Compound; Symmetry; System; Theory; Remark; Result
a free-standing (100) film of 6 cation layers cut from antipolar orthorhombic (Pbca) ZrO2; -; indexed on a 10.1 × 5.3 × 5.1 Å cell, with 2 HCl taken up on each face per 27 Å² cell; r²SCAN+rVV10; not checked against measurements; "E_surf (mean of both faces, relative to the crystal and free HCl at 0 K) -0.28 J/m²; energy measured from the monoclinic (P21/c) bulk and a reservoir of free HCl at 0 K -58.4 meV per cation; E_rel of the parent crystal (reference: bulk monoclinic P21/c) 21.0 meV per cation; mean HCl uptake energy per molecule, relative to the adsorbate-free film (negative if downhill) -2.007 eV"
carbon; Fd-3m, #227; coherent (111) twin boundary, 2% in-plane biaxial tension (strain); r²SCAN; -; expansion normal to the fault plane 0.032 Å
gaseous TaCl3(OH); -; name: trichloro(hydroxo)tantalum; CCSD(T)//ωB97X-D3(BJ); not checked against measurements; "vertical ionisation energy (VIE) 7.40 eV; adiabatic ionization energy 6.69 eV; vertical electron affinity 0.85 eV; electron affinity E(optimized neutral) − E(optimized anion) 1.73 eV; E(neutral) − E(anion) at the anion's equilibrium geometry 2.59 eV"
bare Ru(0001); -; "surface Ru atom (bonded to 9 Ru, and to Ru of the adsorbate; level with the adsorbate-free surface's top heavy atom) beside intact adsorbed RuO4, coverage 0.99 per nm²"; r²SCAN+rVV10; "partly dissociated, with a bond stretched by over 18%; at best metastable, as a reacted form is lower"; "min. Ru-Ru bond distance 2.56 Å; maximum Ru–Ru bond length 2.82 Å; Ru–Ru bond length to the adsorbate 2.41 Å"